First-principles data

formula; space group; case; functional; remark; result
Mo₂Nb₃W; -; film with its surfaces parallel to the (010) planes, t_film ≈ 8 Å, surface ∥ parent {100}_tet, Ta replacing the outermost Mo; HISS; -; WF 3.8 eV
Co₄Ir₃; R-3m, no. 166; (11-20) surface, thickness t = 6.6 Å; r²SCAN+rVV10; -; WF 4.7 eV
Al₅Ir₄Nb; P4/mmm, no. 123; -; DFT-r2SCAN; -; mean density of states in a window of roughly ±0.2 eV centred on E_F 0.223 states/eV per atom
GeIn₂La₃; P-3m1, no. 164; (10-10) surface, thickness t = 14.0 Å; PET-MAD-S 1.6 (machine-learned potential); -; specific surface energy 0.9 J/m2
zinc-blende Si₀.₅Ge₀.₅; -; sulfur replacing germanium, 1-in-27 replacement; MACE-MPA-0 (machine-learned potential); -; ΔE_sub 0.7 eV
K3NbO2S2; Fmm2; (110) surface, 13.7 Å film; DFT-HSE06; -; calculated minimum vertical band gap 3.870 eV
AuLaN; P4/nmm, no. 129; (100) surface, thickness t = 7.3 Å; DFT-r2SCAN; -; WF 3.0 eV
Cu₄RhSc; F-43m, no. 216; neutral antisite scandium on the rhodium sublattice, 24-atom supercell, referenced to the pure elements; MACE-MPA-0 (machine-learned potential); -; formation energy E_f 0.3 eV
Al₂CuNi₃; P4/mmm, no. 123; -; PET-OMat-S (machine-learned potential); -; mean atomic volume 12 Å^3/atom
BrCsO₃; R3m, no. 160; (11-20) surface, thickness t = 16.1 Å; r²SCAN+D4; -; E_vac − E_VBM 6.8 eV
CuGeHfSi; P4/nmm, no. 129; (101) surface, thickness t = 10.3 Å; DFT-r2SCAN; -; WF 4.9 eV
AsNbO₄; Pc, no. 7; chlorine replacing oxygen (site 3 of 4), 1-in-16 replacement; HISS; -; "calculated widest DOS gap near the Fermi level E_F 2.579 eV; calculated E_LUMO − E_HOMO 2.579 eV; net magnetic moment of the simulation cell (spin only) 1 Bohr magnetons; largest atomic spin magnetic moment 0.513 Bohr magnetons"
Rh₃Ru; P6₃/mmc, no. 194; (0001) surface, thickness t = 6.5 Å; DFT-HSE06; -; WF 5.2 eV
Na2InRhSe4; P2/m; -; PET-OMat-S (machine-learned potential); -; mean atomic volume 23 Å^3/atom
Ti2Co2Pd; P4/mbm; (101) surface, 6.6 Å film; DFT-HSE06; doubtful: it includes the strain energy of another functional's geometry; specific surface energy 2.3 J/m2
L12 GeNi₃; -; -; PBEsol+DMFT; -; "max. long-lived d moment (PM state) 0.084 Bohr magnetons; instantaneous d-shell moment (maximum over sites) 1.004 Bohr magnetons; mass enhancement m*/m 1.552"
CuPdV₃; I4mm, no. 107; neutral palladium vacancy defect, 25-atom supercell, referenced to the pure elements; DFT-HSE06; doubtful: it includes the strain energy of another functional's geometry; formation energy E_f 2.2 eV
Au₃Pd₄Sn₂; C2/m, no. 12; (010) surface, thickness t = 8.3 Å; r²SCAN+D3(BJ); doubtful: it includes the strain energy of another functional's geometry; specific surface energy 1.5 J/m2
Ca2HfZrSb4; P2/m; neutral Zr-on-Hf antisite, 32-atom cell; revTPSS; -; mean density of states in a window of roughly ±0.4 eV centred on E_F 0.271 states/eV per atom
ordered In₀.₆Al₀.₄Sb; R3m, no. 160; (11-20) surface, thickness t = 6.8 Å; DFT-r2SCAN; -; specific surface energy 0.5 J/m2
Sr2LaAg6; P6/mmm; -; DFT-r2SCAN; -; mean atomic volume 26 Å^3/atom
Ga₂NbV₂; P4/mbm, no. 127; -; HISS; -; mean density of states in a window of roughly ±0.4 eV centred on E_F 0.381 states/eV per atom
IrRh₂Zn; I4/mmm, no. 139; -; PET-OMAD-S (machine-learned potential); -; B_0 245 GPa
BiC₂La₆Sb; Fm-3m, no. 225; -; DFT-HSE06; -; "transverse acoustic velocity v_T in polycrystalline form 2.485 km s⁻¹; θ_D from the mean sound velocity 269.7 K"